Computed values

Within DFT-HSE06, FrO4Pu in P4/mmm is found to have a calculated band gap of 2.29 eV.
Mn5PdS8 in F-43m was studied in DFT-HSE06, where its calculated band gap equals 0.00 eV.
Within DFT-HSE06, Cs2Er2NpSe6 in C2/m (remark: 4f levels left out) is found to have a calculated band gap of 2.43 eV.
Ba3GaAs3 in Pnma was studied in DFT-HSE06, where its calculated band gap equals 0.86 eV.